First-principles data

Formula  System  Functional  Remark  Result
dimerized Si(100)-(2×1) surface saturated with one H atom per dimer atom  reaction Si-H* + BCl3 → Si-Cl* + BHCl2, 1.18 nm² cell  r2SCAN+rVV10  -  length of the Si-Cl bond created by the reaction, measured in the product 2.08 Å
amorphous-phase SiO<sub>2</sub>, θ(F) = 4.1 nm⁻²  etch step (*O)2SiF2 + Cl(g) → (*O)SiClF2 + *O• (Cl• breaking the Si-O back bond, from the Si side; once the site has reacted with 1 HF), at a site where one Si atom starts bonded to F at 1.56, F at 1.57, O at 1.60, O at 1.60 Å, 1.45 nm² cell  r2SCAN+rVV10  one patch of a glass that a learned potential made; one site of one small amorphous model; the surface is metastable, as it has a lower form  equilibrium length of the newly formed Si-Cl bond in the optimized product structure 2.04 Å
β-Si<sub>3</sub>N<sub>4</sub>(0001) with NH<sub>2</sub> and NH coverages of 6.0 and 6.0 nm⁻²  etch step (*N)2(*NH)Si(OH) + HCl(g) → (*N)2(*NH)SiCl + H2O(g) (HCl replacing OH), 1.50 nm² cell  r2SCAN+rVV10  -  Si–Cl distance of the newly created bond at the product geometry 2.10 Å
hydrogen-passivated Si<sub>0.5</sub>Ge<sub>0.5</sub>(100)-(2×1) surface with a single H on every dimer atom  reaction Si-H* + BCl3 → Si-Cl* + BHCl2, 1.22 nm² cell  r2SCAN+rVV10  one random arrangement of the alloy  length of the Si-Cl bond created by the reaction, measured in the product 2.08 Å